PET-OMat-S (machine-learned potential) predicts that neutral Pd_Si (site 1 of 3) in Pd1 Pt3 Si4 Sr2 [P-4m2] (30-atom supercell, elemental reference states) has a formation enthalpy of 0.65 eV. r2SCAN meta-GGA gives a neutral Ag vacancy in MgAgF4 [P21/c] (24-atom cell, from the pure elements) a formation enthalpy of 3.16 eV.